Li3Bi (space group R-3m) / DFT-HSE06 / theoretical minimum direct energy gap: 1.08 eV
germylsodium (NaGeH3) (space group R3m) / DFT-HSE06 / theoretical minimum direct energy gap: 3.70 eV
LiGaO2 (space group I-42d) / DFT-HSE06 / theoretical minimum direct energy gap: 5.08 eV / density ρ: 4.19 g/cc; vs expt.: LiGaO2 (Pna21): band gap = 5.2 eV; LiGaO2 (orthorhombic, point group mm2, Pna21): density = 4.187 g/cm³ (single crystal)
SrCrTeO6 (space group C2) / r2SCAN+U / theoretical minimum direct energy gap: 1.21 eV
AlMoO4 (space group Cmmm) / r2SCAN+U / theoretical minimum direct energy gap: 1.74 eV
KLaBiFeO6 (space group P21) / r2SCAN+U / theoretical minimum direct energy gap: 1.07 eV
Ca2Fe2O5 (space group Ima2) / DFT-r2SCAN / theoretical minimum direct energy gap: 1.35 eV
Mg2BN2H (space group Imm2) / DFT-HSE06 / theoretical minimum direct energy gap: 5.35 eV